DFT results

## Al4BaHf (space group F-43m), under biaxial strain of +2% in the (111) plane, other dimensions fixed
GGA-PBE results
remark: doubtful
E_strain: 7.606 meV per atom

## AlBN2 (space group P-4m2), (001) biaxial strain, ε = -0.5%
PET-OMAD-S (machine-learned potential) results
E_strain: 0.606 meV per atom
mean in-plane stress (negative in compression): -2.427 GPa

## GeO8Si2Sn (space group Cmm2), -3% [100] uniaxial strain, lateral dimensions fixed
GGA-PBE results
remark: doubtful
E_strain: 13.92 meV per atom

## ordered GaAs0.8Sb0.2 (space group Cm), uniaxially strained by +3% along [010]
GGA-PBEsol results
remark: doubtful
E_strain: 6.472 meV per atom

## cubic caesium lead fluoride, (001) biaxial strain, ε = -2%
GGA-PBE results
E_strain: 6.372 meV per atom
mean in-plane stress (negative in compression): -2.006 GPa

## CoPtSi2 (space group Pmc21), +1.5% biaxial strain in the (001) plane
MACE-MPA-0 (machine-learned potential) results
E_strain: 5.892 meV per atom
mean in-plane stress (negative in compression): 4.598 GPa

## Ti4CN3 (space group Pmmm), -1% biaxial strain in the (010) plane
PET-MAD-S 1.6 (machine-learned potential) results
E_strain: 3.736 meV per atom
mean in-plane stress (negative in compression): -6.351 GPa

## Sn2OH2 (space group C2/m), +1.5% biaxial strain in the (010) plane
DFT-LDA results
E_strain: 1.640 meV per atom
mean in-plane stress (negative in compression): 1.106 GPa

## hcp elemental lithium, uniaxially strained by -1% along [11-20]
MEAM (force field) results
E_strain: 0.095 meV per atom
uniaxial normal stress (compression negative): -0.146 GPa

## CdMgO3Zn (space group Cm), shear strain of +3% between the [010] and [001] directions
GGA-PBEsol results
E_strain: 1.908 meV per atom
shear stress: 1.559 GPa

## hawleyite (cadmium monosulfide), under biaxial strain of +3% in the (111) plane, other dimensions fixed
Stillinger-Weber (force field) results
E_strain: 20.36 meV per atom
mean in-plane stress (negative in compression): 4.151 GPa

## ordered Ge0.5Si0.5O2 (space group P2_1), (001) biaxial strain, ε = +0.75%
GGA-PBE results
E_strain: 0.070 meV per atom
mean in-plane stress (negative in compression): 0.372 GPa

## Cr2Si (space group P-3m1), (11-20) biaxial strain, ε = -0.8%
PET-OMat-S (machine-learned potential) results
E_strain: 1.345 meV per atom
mean in-plane stress (negative in compression): -2.313 GPa

## Ge3N4 (space group I-43d), -1.2% uniaxial strain along [110]
MACE-MPA-0 (machine-learned potential) results
E_strain: 1.260 meV per atom
uniaxial normal stress (compression negative): -2.825 GPa

## PbS5Sn4 (space group I4/mmm), uniaxially strained by +2% along [110]
DFT-LDA results
E_strain: 4.677 meV per atom
uniaxial normal stress (compression negative): 3.004 GPa

## tetrabromogermane (space group P-43m), under biaxial strain of +4.5% in the (001) plane, other dimensions fixed
rev-vdW-DF2 results
E_strain: 3.923 meV per atom
mean in-plane stress (negative in compression): 0.374 GPa

## CuCo5S8 (space group F-43m), +1% biaxial strain in the (111) plane
PET-OMat-S (machine-learned potential) results
E_strain: 1.005 meV per atom
mean in-plane stress (negative in compression): 1.497 GPa

## Co5Pd (space group P-3m1), -1.6% uniaxial strain along [1-100]
MACE-MPA-0 (machine-learned potential) results
E_strain: 2.187 meV per atom
uniaxial normal stress (compression negative): -3.651 GPa

## In2N4ScY (space group Cm), (100) biaxial strain, ε = -2%
GGA-PBE results
E_strain: 12.69 meV per atom
mean in-plane stress (negative in compression): -7.816 GPa

## Pt3Sc2Si2 (space group Pbam), under biaxial strain of +2.25% in the (010) plane, other dimensions fixed
PET-OMAD-S (machine-learned potential) results
E_strain: 18.91 meV per atom
mean in-plane stress (negative in compression): 8.073 GPa

## Co9Ni2Pt (space group P4/mmm), (001) biaxial strain, ε = +1.5%
EAM (force field) results
E_strain: 2.087 meV per atom
mean in-plane stress (negative in compression): 1.845 GPa

## ClPZn2 (space group P3m1), under biaxial strain of +3% in the (0001) plane, other dimensions fixed
PBE+D3(BJ) results
E_strain: 16.80 meV per atom
mean in-plane stress (negative in compression): 3.748 GPa

## Ba3ZrTi2O9 (space group Cmmm), -3% uniaxial strain along [100]
GGA-PBE results
E_strain: 10.42 meV per atom
uniaxial normal stress (compression negative): -8.011 GPa

## NbO5Ta (space group Pmm2), shear strain of +2.25% between the [100] and [001] directions
CHGNet 0.3.0+D3(BJ) (machine-learned potential) results
E_strain: 0.805 meV per atom
shear stress: 0.816 GPa